- gas-phase dissociation Al(NMe2)3⁺ → Al(NMe2)2 + NMe2⁺ (rearranged): ωB97M-V//ωB97X-D3(BJ) (remark: not checked against measurements) reaction energy for dissociation at 0 K 2.30 eV
- gas-phase bond cleavage in MoF₅(NiPr₂)⁻ yielding MoF₄(NiPr₂) + F⁻: ωB97M-V//ωB97X-D3(BJ) (remark: not checked against measurements) reaction energy for dissociation at 0 K 3.40 eV
- the gas-phase dissociation V(SiMe3)Cl3⁺ (rearranged) → VCl3 + SiMe3⁺: ωB97M-V//ωB97X-D3(BJ) (remark: not checked against measurements) reaction energy for dissociation at 0 K 1.28 eV
- the gas-phase dissociation YCl3(NMe3)⁻ → YCl3⁻ + NMe3: ωB97M-V//ωB97X-D3(BJ) (remark: not checked against measurements) reaction energy for dissociation at 0 K 0.52 eV
- gas-phase dissociation VH(NHMe)3⁺ → VH(NHMe)2⁺ + NHMe: ωB97M-V//ωB97X-D3(BJ) (remark: not checked against measurements; unsure, as CCSD(T) disagrees) reaction energy for dissociation at 0 K 3.49 eV
- the gas-phase dissociation Hf(NMe2)3(O2CH)⁻ → Hf(NMe2)2(O2CH) + NMe2⁻: ωB97M-V//ωB97X-D3(BJ) (remark: not checked against measurements; the ion is at best metastable) reaction energy for dissociation at 0 K 3.61 eV
- gas-phase dissociation CrO2(OH)(OtBu)⁻ → CrO(OH)(OtBu)⁻ + O: ωB97M-V//ωB97X-D3(BJ) (remark: not checked against measurements; the double hybrid and the other functionals disagree) reaction energy for dissociation at 0 K 5.05 eV
- gas-phase dissociation Fe(CO)4(NMe3)⁺ → Fe(CO)4 + NMe3⁺: ωB97M-V//ωB97X-D3(BJ) (remark: not checked against measurements; the double hybrid and the other functionals disagree; a ground state's spin is unsure) reaction energy for dissociation at 0 K 2.44 eV
- gas-phase dissociation InCl2(iPr-amd)⁺ → InCl2 + iPr-amd⁺ (rearranged), iPr-amd: N,N'-diisopropylacetamidinato: ωB97M-V//ωB97X-D3(BJ) (remark: not checked against measurements) reaction energy for dissociation at 0 K 1.32 eV
- gas-phase dissociation VH(vinyl)3⁻ (rearranged) → VH(vinyl)2 + C2H3⁻: ωB97M-V//ωB97X-D3(BJ) (remark: not checked against measurements; unsure, as CCSD(T) disagrees) reaction energy for dissociation at 0 K 3.47 eV
- gas-phase dissociation LaH(OEt)2⁺ (rearranged) → La(OEt)2⁺ + H: ωB97M-V//ωB97X-D3(BJ) (remark: not checked against measurements) reaction energy for dissociation at 0 K 0.71 eV